Compound  Theory  Remark  Internal Al-F bond length of the adsorbate [Å]  Internal Al-H bond length of the adsorbate [Å]
Al/Ru-terminated RuAl(110) with adsorbed AlH(CH3)F  rev-vdW-DF2  some starts fell apart, so it may be short-lived  1.83  1.93